Computed values

Q: What does r2SCAN+rVV10 give for ZnGe2Se3 (space group P3m1)?
A: The calculated density is 5.29 g/cm³ and the E_coh is 3.34 eV atom⁻¹.

Task: estimate the r2SCAN result for Mg3N (space group P6_3/mmc).
Answer: calculated density 2.13 g/cm³, energy relative to competing phases 87 meV/atom, E_coh 2.97 eV atom⁻¹ and DOS(E_F) 0.23 per eV per atom

Q: What does r2SCAN+rVV10 give for SrRhAs (space group P2_13)?
A: The calculated density is 6.42 g/cm³, the energy relative to competing phases is -30 meV/atom, the E_coh is 4.60 eV atom⁻¹ and the DOS(E_F) is 0.22 per eV per atom.

Q: What does rev-vdW-DF2 give for Sr2YH7 (space group Immm)?
A: The calculated density is 3.51 g/cm³.

Task: estimate the r2SCAN+rVV10 result for Cs2Se (space group Pnma).
Answer: calculated density 4.46 g/cm³, energy relative to competing phases -177 meV/atom and E_coh 2.74 eV atom⁻¹
Experimentally, Cs2Se (phase not stated) has a density of 4.39 g/cm³ (pycnometric) and a cohesive energy of 2.85 eV per atom (heats of formation).

Q: What does PBEsol give for V2Tc2RuSi (space group Cmmm)?
A: The calculated density is 9.10 g/cm³ and the DOS(E_F) is 0.32 per eV per atom.

Task: estimate the r2SCAN result for Y2Ru2Al (space group P4/mbm).
Answer: calculated density 6.80 g/cm³, energy relative to competing phases 49 meV/atom, E_coh 5.34 eV atom⁻¹ and DOS(E_F) 0.43 per eV per atom

Task: estimate the r2SCAN result for BaHf4S8 (space group R-3m).
Answer: calculated density 5.34 g/cm³, energy relative to competing phases -15 meV/atom, E_coh 5.87 eV atom⁻¹ and DOS(E_F) 0.32 per eV per atom

Q: What does r2SCAN give for TlBiF6 (space group R-3)?
A: The calculated density is 6.61 g/cm³, the energy relative to competing phases is 226 meV/atom and the E_coh is 3.30 eV atom⁻¹.

Q: What does r2SCAN+rVV10 give for LiZrS2 (space group R-3m)?
A: The calculated density is 3.86 g/cm³, the energy relative to competing phases is 16 meV/atom, the E_coh is 5.21 eV atom⁻¹ and the DOS(E_F) is 0.34 per eV per atom.

Task: estimate the r2SCAN result for NaZrMnH6 (space group P3m1).
Answer: calculated density 3.49 g/cm³, energy relative to competing phases 153 meV/atom and E_coh 2.91 eV atom⁻¹

Q: What does r2SCAN give for NaLi3O (space group R3m)?
A: The calculated density is 1.21 g/cm³, the energy relative to competing phases is 165 meV/atom, the E_coh is 2.75 eV atom⁻¹ and the DOS(E_F) is 0.20 per eV per atom.

Task: estimate the r2SCAN result for I2O5 (space group Cm).
Answer: calculated density 4.32 g/cm³ and E_coh 2.57 eV atom⁻¹
Experimentally, I2O5 (P21/c) has a density of 5.08 g/cm³.

Task: estimate the r2SCAN result for Hf2SnB3 (space group P-6m2).
Answer: calculated density 10.70 g/cm³, energy relative to competing phases 40 meV/atom, E_coh 6.59 eV atom⁻¹ and DOS(E_F) 0.11 per eV per atom

Task: estimate the r2SCAN+rVV10 result for BiTaO4 (space group C2/c).
Answer: calculated density 9.17 g/cm³ and E_coh 6.18 eV atom⁻¹
Measurements on BiTaO4 (phase not stated) find a density of 9.149 g/cm³ (from XRD lattice parameters).

Q: What does r2SCAN give for TlSbTe2 (space group P63/mmc)?
A: The calculated density is 6.94 g/cm³, the energy relative to competing phases is 26 meV/atom, the E_coh is 2.52 eV atom⁻¹ and the DOS(E_F) is 0.01 per eV per atom.
When TlSbTe2 (R-3m) is measured, the density is 7.26 g/cm³.